{"compound": "an adlayer of atomic O on W(110)", "system": "1.14 nm² cell", "method": "rev-vdW-DF2", "surface work function at 7.9 adsorbates/nm² [eV]": 5.46, "mean Bader charge per adsorbate at 7.9 per nm² [e]": -1.08, "surface work function at 10.5 adsorbates/nm² [eV]": 5.88, "mean Bader charge per adsorbate at 10.5 per nm² [e]": -1.06, "surface work function at 14.1 adsorbates/nm² [eV]": 6.60, "mean Bader charge per adsorbate at 14.1 per nm² [e]": -1.02}
{"compound": "gaseous Nb(O)H", "system": "name: hydridooxoniobium", "method": "B2GP-PLYP-D3(BJ)//ωB97X-D3(BJ)", "remark": "not checked against measurements", "vertical ionization energy [eV]": 7.55, "adiabatic ionization energy [eV]": 7.52, "electron affinity at the fixed neutral geometry [eV]": 0.86}